First-principles data

[r2SCAN+rVV10//rev-vdW-DF2] F-adatom-covered hexagonal MoSi2(10-11) (Si-terminated), 1.07 nm² surface supercell (remark: not checked against measurements; the surface itself rearranges): adlayer formation energy per adsorbate at 3.7/nm², with gas-phase F2 as the reference state = -4.21 eV, adlayer formation energy per adsorbate at 7.5/nm², with gas-phase F2 as the reference state = -4.23 eV, adlayer formation energy per adsorbate at 11.2/nm², with gas-phase F2 as the reference state = -4.23 eV